Simulation summary

[DFT-r2SCAN] hafnium sulfide (Hf2S) [P63/mmc], uniaxially strained by +1.2% along [11-20] (remark: doubtful): density of states within about 0.2 eV of the Fermi energy = 0.406 states/eV per atom
[DFT-HSE06] LaAg2GeSi [I4mm] (remark: without LO-TO splitting): highest-frequency Γ mode without LO–TO splitting = 357 1/cm
[OFR2] ZrZnIn2 intermetallic [P4/mmm]: density of states within about 0.2 eV of the Fermi energy = 0.252 states/eV per atom, mean Fermi speed = 8.512 10⁵ m/s
[DFT-r2SCAN] BaVNiP2 [I-4m2]: atomic volume = 19 Å³/atom